Compound; Space group; Case; Method; Calculated E_g [eV]
fluorite-type ScH₂; -; +3% biaxial strain parallel to (001); TPSS; 0.00
ReMoS₄; No. 164; -; r²SCAN+rVV10; 0.00